{"compound": "dried a-SiO₂ slab with a free OH coverage of 1.4 nm⁻² and strained Si exposed at the surface", "system": "O atom (bonded to H and C, and to Si of the surface) of intact adsorbed MeOH, adsorbed at a surface density of 0.69 × 10¹⁴ per cm²", "method": "PBEsol ΔSCF on r2SCAN+rVV10 geometries", "remark": "its lab check passed, but had no case like this; one small patch, and a learned potential made the glass; the surface is metastable, as it has a lower form", "core-level O 1s binding energy (from the vacuum level of the adsorbate-free surface, calibrated to one measured line) [eV]": 541.50, "core-level O 1s binding-energy shift (relative to the substrate's own line) [eV]": 3.32}